First-principles data

Pt_Ru in tetragonal Ru2Al3 in #139 (1 of 10 replaced) was studied in LDA, where its D(E) averaged from about 0.4 eV below to about 0.4 eV above E_F equals 0.249 states/eV per atom. Within r2SCAN, Zn substituting for Mn (site 1 of 2) in RuMn3S6 in R-3 (1 in 9) (remark: not the ground state) is found to have a D(E) averaged from about 0.4 eV below to about 0.4 eV above E_F of 0.382 states/eV per atom, a spin polarization near the Fermi level of 85.32 %, a total spin magnetic moment of the cell of 28 μB and a highest spin moment of any atom of 3.873 μB. Within OFR2, tetragonal In2CuCl2Br2 in #139 is found to have a D(E) averaged from about 0.4 eV below to about 0.4 eV above E_F of 0.481 states/eV per atom. Within LDA, Sc4InBiN2 in P-6m2 is found to have a D(E) averaged from about 0.4 eV below to about 0.4 eV above E_F of 0.497 states/eV per atom.